N12-SX run on Cs3AgH4 in Imm2 finished: calculated VBM–CBM gap = 2.97 eV
DFT-r2SCAN run on InAlCo₂O₈ in P1̄, same cell size and shape as Ir₂AlInO₈ finished: calculated VBM–CBM gap = 0.00 eV
HSE12s run on ordered In₀.₆₂₅Ga₀.₃₇₅Bi in C2/m finished: calculated VBM–CBM gap = 0.00 eV
DFT-r2SCAN run on Co₂Sc₂Mg₃ in C2/m, uniaxial strain ε = -1.6% along [001] finished: calculated VBM–CBM gap = 0.00 eV